Calculations on ordered LaPd$_2$SbAs$_{0.5}$P$_{0.5}$ (P$\bar{4}$m2, #115) (1/1 SL) with HISS+SOC yield a density of states within about 0.4 eV of the Fermi level of 0.270 states/eV per atom.
With r2SCAN, we obtain for Pt$_4$SnU (F$\bar{4}$3m, #216) a computed band gap of 0.0 eV.
With PET-OMat-S (machine-learned potential), we obtain for Br$_2$Cl$_2$MnRb$_2$ (Cmm2, #35) (2/2 SL) (remark: not the ground state) a bulk modulus of 16 GPa.
Calculations on Mo$_3$Rh (Pm$\bar{3}$n, #223) with optB88-vdW (remark: doubtful: it includes the strain energy of another functional's geometry) yield a formation energy of 0.0 eV/atom.
With PBEsol, we obtain for Fe$_2$GaGe (Fm$\bar{3}$m, #225) a density of states within about 0.4 eV of the Fermi level of 0.954 states/eV per atom, a spin polarisation near the Fermi level of -17.71 % and a largest spin moment on one atom of 0.167 μB.
Calculations on HfNTi$_2$ (Cmc2$_1$, #36) with SevenNet-0 (machine-learned potential) yield a formation energy of -1.0 eV/atom.
Calculations on rutile titania with AM05 yield a median energy of the optical transitions of 4.429 eV.
With PBEsol+D3(BJ), we obtain for ordered ZnSn$_{0.5}$Ge$_{0.5}$As$_2$ (Pc, #7) (2/2 SL) (remark: doubtful: it includes the strain energy of another functional's geometry) a formation energy of -0.1 eV/atom.
With MACE-MPA-0 (machine-learned potential), we obtain for Co3Ru3Al5Ge (Cmmm) (2 + 2 superlattice) a shear modulus (Hill average) of 112.0 GPa, a Young's modulus (Hill average) of 282.6 GPa, a Poisson's ratio (Hill average) of 0.262, a longitudinal speed of sound in a polycrystal of 6.801 km/s, a transverse speed of sound in a polycrystal of 3.864 km/s and an elastic Debye temperature of 548.4 K.
Calculations on B$_3$CoTi (Cmcm, #63) with vdW-DF2 yield a formation energy of -0.6 eV/atom.
Calculations on AgAuHfHgLi$_2$ (Pm, #6) (1/1 SL) with PET-MAD-S 1.6 (machine-learned potential) yield a volume of 18 Å³/atom.
Calculations on stannous tungstate (I4$_1$md, #109) with r2SCAN (remark: doubtful: two programs disagree under PBEsol) yield a reflectance at 589 nm of 28.26 % and an extinction coefficient at 589 nm of 1.159.